amorphous InGaZnO4 with 6.9 OH per nm², band of the bend of OH bonded to Ga and In (the 2nd highest in wavenumber of 4 such; one mode per cell) at the reacting site before the step O-SiH2(NEt2)* + H2O → O-SiH2(OH)* + HNEt2 (earlier: SiH2(NEt2)2 binds at O-H and loses NEt2 as HNEt2), 1.2 nm² cell by r²SCAN+rVV10 (remark: such values missed their lab check in r2SCAN+rVV10; one small patch, and a learned potential made the glass) => harmonic wavenumber 1033 cm-1, harmonic wavenumber with D in place of H 767 cm-1
GeO₂-on-germanium system with (001) substrate orientation, O atom (bonded to 2 Ge at 1.76 Å with an angle of 136°; 3.5 Å from the defect's centre; 0.9 Å into the amorphous GeO2 from the interface) at a Ge dangling bond (backed by three Ge) (charge 0; spin moment 1 μB; 1.5 Å into the Ge from the interface) in a stack by r²SCAN ΔSCF on HSE06 geometries (remark: atoms' shifts narrowly missed their lab check; one small model of the interface; the mean of any spin-split line) => core-level O 1s binding-energy shift (relative to the same atom without the defect) -0.07 eV